First-principles data

- TiSi2 (titanium disilicide) (space group Fddd), vacancy-mediated Ag diffusion, substitutional on the Si site, paired with V_Si, lattice parameters a < b < c: RPBE on r²SCAN geometries (remark: the same calculation in r2SCAN missed its lab check) diffusion activation energy at constant vacancy concentration 0.43 eV